Computed values

PBEsol on rescaled r2SCAN geometries predicts that a free-standing 1.05 nm thick (100) film of IrAl (Pm-3m) (7 atomic layers, both faces Al-terminated) has a maximum atomic magnetic moment of 0.08 μB, a lowest site magnetic moment (largest moment taken as positive) of 0.00 μB and a net total of the atom-resolved magnetic moments (7-atom cell) of 0.29 μB.
LAK on r2SCAN geometries predicts that an O vacancy (charge +1) in a-InGaZnO (In:Ga:Zn = 2:1:2) (remark: not checked against measurements; a learned potential made the glass; such forms are almost never the stable ones; some sites may ionize in a larger cell; some sites aren't minima in HSE06) has an average overall EPR linewidth (standard deviation) from In, Ga and H hyperfine interactions for 24 sites of 139.4 mT, a total In, Ga and H hyperfine broadening of the ESR signal (1σ), lowest of 24 sites of 17.5 mT, a σ of the entire EPR pattern (In, Ga and H hfs), max of 24 sites of 492.8 mT and a 1σ spread of ΔB_rms for the full ESR pattern from In, Ga and H hyperfine splittings (24 sites) of 140.6 mT.
HSE06-D3//r2SCAN+rVV10 predicts that EtSH adsorbed on aminated monoclinic HfO2(001), with 3.8 bridging NH2 and 3.8 bridging OH per nm² (coverage 0.95 per nm², intact) (remark: not checked against measurements; the surface is metastable, as it has a lower form) has an E_ad (negative values indicate attraction to the surface) of -0.78 eV.
LAK + Boltzmann transport with a constant relaxation time predicts that D023 ZrAl3 (I4/mmm) (r2SCAN structure) (remark: the same calculation in r2SCAN missed its lab check on Hall coefficients for a constant mean free path; a component's sign depends on the scattering that is assumed) has an ordinary low-field Hall coefficient R_H for B ∥ a at 295 K (negative for electrons) of -5.11 ×10⁻¹⁰ m³/C, an ordinary weak-field Hall coefficient at 295 K with the field along the c axis (negative for electron-like carriers) of -0.965 ×10⁻¹⁰ m³/C and a direction-averaged ordinary low-field Hall coefficient R_H at 295 K (negative for electrons) of -3.73 ×10⁻¹⁰ m³/C.
r2SCAN+rVV10 gives a free-standing (112) film of 8 cation layers cut from tetragonal (P42/nmc) Hf0.5Zr0.5O2 (indexed on a 3.6 × 3.6 × 5.2 Å cell, Hf and Zr in alternate planes, with 2 × (O replaced by 2 F) on each face per 37 Å² cell) (remark: not checked against measurements; rough, as the bare film leaves this phase) a ΔE per O → 2 F exchange vs. the bare slab (HF in, H2O out, negative if favorable) of -2.571 eV.
optB88-vdW//rev-vdW-DF2 gives the reaction Al(EtCp)I2* → Al(EtCp)I* + I* on Al/Co-terminated CoAl(110) (remark: the same calculation in rev-vdW-DF2 missed its lab check; a bond is so stretched that an adsorbate may be little more than its pieces; the barrier may be far too high, as the path may not begin at the reactant's lowest pose) a forward activation barrier from the adsorbed reactant of 0.62 eV.
transition-state theory on r2SCAN+rVV10 predicts that the reaction MoOF4 → MoOF3* + F* (opening one of the surface's Si-N bonds) on amorphous Si3N4 film surface with NH2 and NH site densities of 4.3 and 4.3 nm⁻², respectively (1.16 nm² cell, gas at 10 Pa) (remark: this method missed its lab check on sticking probabilities; an electron probably moves on adsorption; its edge-sharing tetrahedra may be unusually reactive; one patch of a glass that a learned potential made; the product can fall back, so it assumes a further step that takes 1 s; the slab has a lower form) has a log10 of the site-normalised net rate (s⁻¹) at 150 °C, parallel reactions not considered of 2.0, a log10 of the site-normalised net rate (s⁻¹) at 250 °C, parallel reactions not considered of 1.6, a log10 of the site-normalised net rate (s⁻¹) at 350 °C, parallel reactions not considered of 0.0 and a log10 of the site-normalised net rate (s⁻¹) at 450 °C, parallel reactions not considered of -1.8.
transition-state theory on r2SCAN+rVV10 predicts that tetrakis(dimethylamido)hafnium adsorbed on bare CoSi2(111) slab with a Si-Co-Si top trilayer (1.10 nm² cell, gas at 10 Pa) (remark: not checked against measurements) has a log10 of the equilibrium fractional coverage by the intact molecule at 250 °C, ignoring reactions of 0.0.